Computed values

crystal  space group  functional  lowest direct bandgap relative to the fundamental bandgap (one-shot GW with spin-orbit interaction) [eV]
cubic indium(III) phosphide  No. 216  G₀W₀@r2SCAN (with r2SCAN's spin-orbit coupling added)  0.00